LaPd6Te2 (I4mm); r²SCAN; interband ε$_2$ at 0.5 eV: 58; interband ε$_2$ at 0.75 eV: 28; interband ε$_2$ at 1 eV: 18; interband ε$_2$ at 1.25 eV: 21; interband ε$_2$ at 1.5 eV: 22; interband ε$_2$ at 2 eV: 15
Zr$_5$CN$_4$ (No. 166); r²SCAN; interband ε$_2$ at 3 eV: 1.9; interband ε$_2$ at 5 eV: 6.9
Sc5CSe4 (I4/mmm); r²SCAN; interband ε$_2$ at 0.5 eV: 31; interband ε$_2$ at 0.75 eV: 12; interband ε$_2$ at 1 eV: 4.0; interband ε$_2$ at 1.25 eV: 1.9; interband ε$_2$ at 1.5 eV: 2.3; interband ε$_2$ at 2 eV: 4.5
La2NiPd3Ga4 (P-4m2); r²SCAN; interband ε$_2$ at 3 eV: 8.0; interband ε$_2$ at 5 eV: 6.2
Au$_2$AgSrGe (No. 44); r²SCAN; interband ε$_2$ at 0.5 eV: 35; interband ε$_2$ at 0.75 eV: 23; interband ε$_2$ at 1 eV: 18; interband ε$_2$ at 1.25 eV: 18; interband ε$_2$ at 1.5 eV: 18; interband ε$_2$ at 2 eV: 15
Ga$_2$Zn$_4$Ag$_5$ (No. 12); r²SCAN; interband ε$_2$ at 3 eV: 9.3; interband ε$_2$ at 5 eV: 3.1
GaAgNi$_2$ (No. 123); r²SCAN; interband ε$_2$ at 0.5 eV: 44; interband ε$_2$ at 0.75 eV: 83; interband ε$_2$ at 1 eV: 69; interband ε$_2$ at 1.25 eV: 42; interband ε$_2$ at 1.5 eV: 27; interband ε$_2$ at 2 eV: 16
Au$_6$Ge$_2$Sb (No. 12); r²SCAN; interband ε$_2$ at 0.5 eV: 157; interband ε$_2$ at 0.75 eV: 92; interband ε$_2$ at 1 eV: 63; interband ε$_2$ at 1.25 eV: 49; interband ε$_2$ at 1.5 eV: 36; interband ε$_2$ at 2 eV: 22
Pr21Fe8C12Bi7 (Fm-3m); r²SCAN; interband ε$_2$ at 0.5 eV: 34; interband ε$_2$ at 0.75 eV: 24; interband ε$_2$ at 1 eV: 23; interband ε$_2$ at 1.25 eV: 17; interband ε$_2$ at 1.5 eV: 16; interband ε$_2$ at 2 eV: 12
Sn$_3$Zn$_6$Y$_2$ (No. 189); r²SCAN; interband ε$_2$ at 0.5 eV: 4.2; interband ε$_2$ at 0.75 eV: 22; interband ε$_2$ at 1 eV: 23; interband ε$_2$ at 1.25 eV: 29; interband ε$_2$ at 1.5 eV: 42; interband ε$_2$ at 2 eV: 43
InIrLa (No. 62); r²SCAN; interband ε$_2$ at 0.5 eV: 47; interband ε$_2$ at 0.75 eV: 38; interband ε$_2$ at 1 eV: 32; interband ε$_2$ at 1.25 eV: 30; interband ε$_2$ at 1.5 eV: 26; interband ε$_2$ at 2 eV: 19
PtCa$_6$Ba$_2$ (No. 225); r²SCAN; interband ε$_2$ at 3 eV: 3.9; interband ε$_2$ at 5 eV: 2.5
Pd12Sn3Si (P4/mmm); r²SCAN; interband ε$_2$ at 3 eV: 13; interband ε$_2$ at 5 eV: 5.6
Ga$_2$Au$_2$MgY (No. 164); r²SCAN; interband ε$_2$ at 3 eV: 12; interband ε$_2$ at 5 eV: 7.4
Cu$_2$GeO$_3$ (No. 44); r²SCAN; interband ε$_2$ at 0.5 eV: 2.0; interband ε$_2$ at 0.75 eV: 1.5; interband ε$_2$ at 1 eV: 1.3; interband ε$_2$ at 1.25 eV: 1.3; interband ε$_2$ at 1.5 eV: 1.4; interband ε$_2$ at 2 eV: 1.6
AlAgMgLa (No. 216); r²SCAN; interband ε$_2$ at 0.5 eV: 3.9; interband ε$_2$ at 0.75 eV: 12; interband ε$_2$ at 1 eV: 22; interband ε$_2$ at 1.25 eV: 26; interband ε$_2$ at 1.5 eV: 18; interband ε$_2$ at 2 eV: 26
PdBiTe (No. 31); r2SCAN+rVV10; interband ε$_2$ at 3 eV: 13; interband ε$_2$ at 5 eV: 5.6
Fe15Co (Pm-3m); r²SCAN; interband ε$_2$ at 0.5 eV: 14; interband ε$_2$ at 0.75 eV: 12; interband ε$_2$ at 1 eV: 15; interband ε$_2$ at 1.25 eV: 18; interband ε$_2$ at 1.5 eV: 20; interband ε$_2$ at 2 eV: 18
Ga$_3$CuCa$_3$Ge$_2$ (No. 189); r²SCAN; interband ε$_2$ at 0.5 eV: 7.1; interband ε$_2$ at 0.75 eV: 12; interband ε$_2$ at 1 eV: 32; interband ε$_2$ at 1.25 eV: 45; interband ε$_2$ at 1.5 eV: 33; interband ε$_2$ at 2 eV: 40
Zr3Ir2Sn3 (P-62m); r²SCAN; interband ε$_2$ at 0.5 eV: 57; interband ε$_2$ at 0.75 eV: 41; interband ε$_2$ at 1 eV: 54; interband ε$_2$ at 1.25 eV: 37; interband ε$_2$ at 1.5 eV: 33; interband ε$_2$ at 2 eV: 21
CaNb2Ga4 (I4/mmm); r²SCAN; interband ε$_2$ at 0.5 eV: 46; interband ε$_2$ at 0.75 eV: 40; interband ε$_2$ at 1 eV: 28; interband ε$_2$ at 1.25 eV: 24; interband ε$_2$ at 1.5 eV: 17; interband ε$_2$ at 2 eV: 16
SrAu$_5$Si$_2$Bi (No. 123); r²SCAN; interband ε$_2$ at 0.5 eV: 35; interband ε$_2$ at 0.75 eV: 25; interband ε$_2$ at 1 eV: 13; interband ε$_2$ at 1.25 eV: 12; interband ε$_2$ at 1.5 eV: 18; interband ε$_2$ at 2 eV: 29
FeNiAl2 (P4/mmm); r²SCAN; interband ε$_2$ at 3 eV: 10; interband ε$_2$ at 5 eV: 7.9
AlNi$_8$B$_2$ (No. 12); r²SCAN; interband ε$_2$ at 0.5 eV: 118; interband ε$_2$ at 0.75 eV: 67; interband ε$_2$ at 1 eV: 44; interband ε$_2$ at 1.25 eV: 34; interband ε$_2$ at 1.5 eV: 27; interband ε$_2$ at 2 eV: 17